When cubic Mn$_{3}$Sn (No. 225) is calculated with vdW-DF-cx (remark: not the ground state; doubtful: it includes the strain energy of another functional's geometry), the ΔH$_{f}$ is 0.39 eV/atom.

When monoclinic LaScGeO$_{5}$ (No. 15) is calculated with DFT (LDA), the ΔH$_{f}$ is -3.19 eV/atom.

We ran MACE-MPA-0+D3(BJ) (machine-learned potential) on monoclinic Ga$_{2}$Al$_{2}$TeSe$_{5}$ (No. 8) and found that its ΔH$_{f}$ is -0.65 eV/atom.

We ran r2SCAN+rVV10 on LaPd4Zn2 (I4/mmm) and found that its ΔH$_{f}$ is -0.66 eV/atom.

When monoclinic Pd$_{4}$AuIn (No. 12) is calculated with PET-MAD-S 1.6 (machine-learned potential), the ΔH$_{f}$ is -0.36 eV/atom.

We ran WC on cubic Rh$_{3}$Pt (No. 221) and found that its ΔH$_{f}$ is -0.02 eV/atom.

When orthorhombic Ta$_{3}$Mo$_{5}$ (No. 69) is calculated with DFT-HSE06, the ΔH$_{f}$ is -0.12 eV/atom.

When cubic BaLa$_{2}$S$_{4}$ (No. 227) is calculated with DFT-r2SCAN, the ΔH$_{f}$ is -2.45 eV/atom.